Calculated properties

Crystal; Case; Theory; Remark; lg of the substrate-to-substrate uptake rate ratio, Cu(111) divided by SiO2, T = 150 °C; lg of the substrate-to-substrate uptake rate ratio, Cu(111) divided by SiO2, T = 250 °C; lg of the substrate-to-substrate uptake rate ratio, Cu(111) divided by SiO2, T = 350 °C
clean (111) surface of copper in comparison with amorphous SiO2 bearing 4.1 OH per square nanometer; "initial uptake of tetrakis(tert-butoxo)hafnium after the inhibitor butylphosphonic acid (100 Pa; a full layer wherever it stays), partial pressure of the precursor: 10 Pa"; transition-state theory on optB88-vdW//r2SCAN+rVV10 (no better than guessing on published processes); "r2SCAN+rVV10 missed its lab check on sticking probabilities; first steps on ideal surfaces, not a film's selectivity; one patch of a glass that a learned potential made; the slab has a lower form; this approach missed its lab check on selectivity; uptake on Cu(111) is rough; uptake on SiO2 is rough"; -31.8; -25.2; -20.7